DFT results

| Compound | Symmetry | Case | Theory | Remark | Result |
|---|---|---|---|---|---|
| bare Cu(100) | - | ordered monolayer of the thiol C11H24OS (R-SH → RS* + ½ H2, R = 11-hydroxyundecyl), 3.94 molecules per nm², 1 per cell | rev-vdW-DF2 | not checked against measurements; without the metal adatoms that real thiolates bind | SAM formation energy per molecule vs the unfunctionalized surface and gas-phase precursor (negative if exothermic) -2.40 eV; monolayer formation energy per unit area from the uncoated surface and the gas (negative if favourable) -9.5 eV/nm² |
| isolated system of one neutral magnesium atom and one neutral indium atom | - | most stable electronic state found, E = 0 for the dissociated atoms | scalar-relativistic ωB97M-V | not checked against measurements | potential energy of interaction with the atoms 0.2 Å apart 10555.2 eV; potential energy of interaction with the atoms 0.25 Å apart 6490.5 eV; potential energy of interaction with the atoms 0.3 Å apart 4291.1 eV; potential energy of interaction with the atoms 0.35 Å apart 2995.1 eV; potential energy of interaction with the atoms 0.4 Å apart 2134.6 eV; potential energy of interaction with the atoms 0.45 Å apart 1535.9 eV |
| reaction H2* + Cl* → HCl* + H* on Si-terminated C49-TiSi2(021) (axes a < c < b) | - | - | r²SCAN+rVV10//rev-vdW-DF2 | not checked against measurements | reaction energy with each species adsorbed separately 0.87 eV |
| Ru(0001) with a (2×2) overlayer of 0.25 ML O in hcp hollow sites | - | RuO4 adsorbed, lateral cell area 1.01 nm², under 10 Pa of gas | transition-state theory on rev-vdW-DF2//r²SCAN+rVV10 | not checked against measurements; a lower, reacted state exists | lg θ_eq for molecular adsorption at 250 °C, with no reactions considered 0.0 |
| monoclinic ZrO2(-111), hydroxylated (4.5 bridging OH per nm²) | - | reaction RuCp2 → Ru(C5H5)* + C5H5* (RuCp2 = bis(cyclopentadienyl)ruthenium), lateral cell area 1.33 nm², under 10 Pa of gas | transition-state theory on r²SCAN+rVV10 | this method missed its lab check on sticking probabilities; the saddle may be that of another motion; with estimated vibrations | log10(A / s⁻¹) for the reaction from the adsorbed state at 250 °C 13.1; decadic logarithm of the rate coefficient in s⁻¹ for reaction out of the adsorbed state at 250 °C -7.9 |
| F⁻-assisted Ge–Si bond oxidation by H2O2 in water for the GeH2(SiH3)-SiH3 cluster model of SiGe | - | 3 extra waters included explicitly, relative to the preassociated etchant at 1 M, multistep oxidation path | ωB97M-V/SMD//B3LYP-D4 | this method missed its lab check; no saddle was found, so a constrained structure stands in for it | electronic energy of transition state 3, where the silicon–oxygen bond forms, relative to infinitely separated reactants 15.0 kJ mol⁻¹ |
| Ru2Si | Pnma | - | RPBE on rescaled r²SCAN geometries | not checked against measurements | bulk ballistic G/A along [001] (T = 300 K) 0.533 ×10¹⁵ S/m² |
| gallium nitride | - | hydrogen-cadmium pair (H_{i}–Cd_{Ga}), charge 0, Cs symmetry, local vibrational mode: the 2nd highest of 4, a bend or wag of H across its bond to N | r²SCAN | - | harmonic wavenumber ν̃ 1020 cm⁻¹ |